Calculated properties

We ran GGA-PBEsol on the (10-10) surface of GdPdTl (space group P-62m) (13.3 Å film) and found that its surface energy is 1.25 J/m².
When Bi substituting for Sn in SnSb2Te4 (space group R-3m) (1 in 4) is calculated with rVV10, the substitution energy is 0.59 eV.
When the (110) surface of ZrPdNiSn (space group F-43m) (4.5 Å film) is calculated with HSE, the work function is 4.07 eV.
We ran LDA on PbAt2 (space group P63mc, #186) and found that its electron effective mass is 0.19 electron masses.
When Ir5Rh4 (space group Immm, #71) is calculated with HSE, the density of states within about 0.2 eV of the Fermi level is 0.797 states/eV per atom.
When ZnAlNO (space group Pca21, #29) is calculated with r2SCAN+D3(BJ)-ATM, the calculated band gap is 2.78 eV.
We ran rev-vdW-DF2 on a V9Mo2(110) slab (space group C2/m, #12) (film 7.9 angstroms in thickness) and found that its density of states within about 0.2 eV of the Fermi level is 1.314 states/eV per atom.
We ran r2SCAN+rVV10 on a neutral Si vacancy (site 4 of 4) in Co5Ni3Si4 (space group Pm) (24-atom cell, from the pure elements) (remark: doubtful: it includes the strain energy of another functional's geometry) and found that its formation energy is 2.17 eV.
When a CsNa2TaS4(100) slab (space group I-42m, #121) (film 14.4 angstroms in thickness) is calculated with r²SCAN, the surface energy is 0.25 J/m².
We ran GGA-PBEsol on Co replacing Ge (CoGe) in MgGeAs2 (space group I-42d, #122) (substitution level 1/10) and found that its net spin moment of the cell is 1 μB and its largest spin moment on one atom is 0.643 μB.
We ran r2SCAN+rVV10 on Ba7Tl13ZnS14 (space group R3, #146) and found that its largest spin moment on one atom is 0.102 μB.
We ran HISS on PdPt5Cu4 (space group P2/m) (remark: doubtful: the k-mesh, or the interpolation on it, may be too coarse) and found that its density of states within about 0.4 eV of the Fermi level is 0.497 states/eV per atom.